Compound	Space group	Method	Result
ZnB2O4	C2/c	r²SCAN	average net Bader charge per Zn atom 1.42 e; average net Bader charge per B atom 2.43 e; average net Bader charge per O atom -1.57 e
RhAuBi6	R-3	r²SCAN+rVV10	average net Bader charge per Rh atom -0.68 e; average net Bader charge per Au atom -0.66 e; average net Bader charge per Bi atom 0.22 e
francium potassium fluoride FrKF4	C2/c	r²SCAN	average net Bader charge per Fr atom 0.98 e; average net Bader charge per K atom 0.91 e; average net Bader charge per F atom -0.47 e
Y2Rh2Au intermetallic	P4/mbm	r²SCAN	average net Bader charge per Y atom 1.69 e; average net Bader charge per Rh atom -1.20 e; average net Bader charge per Au atom -0.99 e
platinum tin silicide Pt7SnSi2	I4/mmm	r²SCAN	average net Bader charge per Pt atom -0.65 e; average net Bader charge per Sn atom 1.21 e; average net Bader charge per Si atom 1.67 e
C4H20Cl4CoN2O4	P-1	r²SCAN+U+rVV10	average net Bader charge per N atom -1.13 e; average net Bader charge per H atom 0.36 e; average net Bader charge per Co atom 1.43 e; average net Bader charge per C atom 0.38 e; average net Bader charge per O atom -1.22 e; average net Bader charge per Cl atom -0.75 e
rubidium silver fluoride Rb4AgF5	I4	r²SCAN	average net Bader charge per Rb atom 0.88 e; average net Bader charge per Ag atom 0.72 e; average net Bader charge per F atom -0.85 e
Pt4La2SbAs3	P-4m2	r²SCAN	average net Bader charge per La atom 1.68 e; average net Bader charge per Pt atom -0.86 e; average net Bader charge per Sb atom 0.39 e; average net Bader charge per As atom -0.10 e